## La2PdAu4Ga3 (P-4m2)
DFT (r2SCAN) results
quadrupole coupling size (Pd): 61.7 MHz
highest NQR line (Pd): 18.5 MHz